Calculated properties

Calculations on a Zn atom (bonded to 5 O at 2.04 to 2.23 Å) in amorphous In-Ga-Zn oxide (In:Ga:Zn = 5:1:3) (defect-free, quenched sample 2) with r²SCAN (remark: such values missed their lab check; a learned potential made the glass; the sign means little, as η is near 1) yield a ⁶⁷Zn NMR quadrupolar coupling parameter C_Q of -12.5 MHz and an electric field gradient asymmetry parameter of 0.94.

With HSE06 on r2SCAN geometries, we obtain for a Zn atom (bonded to 3 O at 1.87 to 1.95 Å) in amorphous InGaZnO4 of low density (4.75 g/cm³) (defect-free, quenched sample 4) (remark: such values missed their lab check; a learned potential made the glass) a ⁶⁷Zn NMR quadrupolar coupling parameter C_Q of 49.3 MHz.

With HSE06 on r2SCAN geometries, we obtain for a Zn atom (bonded to 5 O at 1.97 to 2.28 Å) in amorphous In-Ga-Zn oxide (In:Ga:Zn = 2:3:1) (defect-free, quenched sample 1) (remark: such values missed their lab check; a learned potential made the glass; the sign means little, as η is near 1) a ⁶⁷Zn NMR quadrupolar coupling parameter C_Q of -17.1 MHz.

With r²SCAN, we obtain for a Zn atom (bonded to 4 O; 3.32 Å from the defect) at an O vacancy (charge +2; the missing O was bonded to 4 Zn; nearest metals Zn at 2.0 Å, Zn at 2.1 Å, Zn at 2.2 Å, Zn at 2.8 Å and Zn at 3.3 Å) in amorphous In-Ga-Zn oxide (In:Ga:Zn = 1:1:4) (remark: such values missed their lab check; a learned potential made the glass) a ⁶⁷Zn NMR quadrupolar coupling parameter C_Q of -19.6 MHz and an electric field gradient asymmetry parameter of 0.37.

With LAK on r2SCAN geometries, we obtain for a Zn atom (bonded to 4 O at 1.96 to 2.06 Å) in amorphous In-Zn oxide (In:Zn = 1:1) (defect-free, quenched sample 3) (remark: such values missed their lab check; a learned potential made the glass) a ⁶⁷Zn NMR quadrupolar coupling parameter C_Q of 18.4 MHz.

With HSE06 on r2SCAN geometries, we obtain for a Zn atom (bonded to 4 O at 1.92 to 2.00 Å) in a-InGaZnO (In:Ga:Zn = 5:1:6) (defect-free, quenched sample 2) (remark: such values missed their lab check; a learned potential made the glass) a ⁶⁷Zn NMR quadrupolar coupling parameter C_Q of 10.2 MHz.

With r²SCAN, we obtain for a Zn atom (bonded to 4 O; 3.53 Å from the defect) at an O vacancy (charge +2; the missing O was bonded to 1 Ga and 2 Zn; nearest metals Ga at 1.8 Å, Zn at 2.6 Å, Zn at 3.0 Å, Zn at 3.3 Å and Zn at 3.5 Å) in a-InGaZnO (In:Ga:Zn = 1:3:6) (remark: such values missed their lab check; a learned potential made the glass; includes a lasting rearrangement of the glass) a ⁶⁷Zn NMR quadrupolar coupling parameter C_Q of 20.7 MHz and an electric field gradient asymmetry parameter of 0.49.

With LAK on r2SCAN geometries, we obtain for a Zn atom (bonded to 4 O; to 5 O without the defect; 2.36 Å from the defect) at an O vacancy (charge +2; the missing O was bonded to 3 Ga and 1 Zn; nearest metals Ga at 1.9 Å, Zn at 2.4 Å, Ga at 2.4 Å, Ga at 2.5 Å and Ga at 3.2 Å) in a-GaZnO (Ga:Zn = 5:1) (remark: such values missed their lab check; a learned potential made the glass) a ⁶⁷Zn NMR quadrupolar coupling parameter C_Q of -27.3 MHz.